Within r2SCAN+rVV10, orthorhombic Ca3ZnAl(0 4 1) surface (Cmcm) is found to have a surface energy of 0.67 J/m².
Within DFT (r2SCAN), tetragonal AgZn2AlTe4(0 0 1) surface (I-42m) is found to have a surface energy of 0.36 J/m².
The (010) surface of perovskite CaZrS3 (Pnma) was studied in r2SCAN+rVV10, where its surface energy equals 0.80 J/m².
Within DFT (r2SCAN), monoclinic SrBiO3(1 0 0) surface is found to have a surface energy of 0.70 J/m².
Within DFT (r2SCAN), hexagonal GaHf3N2(10-12) surface (P63/mmc) is found to have a surface energy of 1.95 J/m².
Within r2SCAN+rVV10, the (110) surface of In3GaSb4 (P-43m) is found to have a surface energy of 0.57 J/m².
trigonal SrCd2P2(20-21) surface (P-3m1) was studied in DFT (r2SCAN), where its surface energy equals 0.67 J/m².
hexagonal Nb2MnFe3(11-21) surface (P63/mmc) was studied in DFT (r2SCAN), where its surface energy equals 2.69 J/m².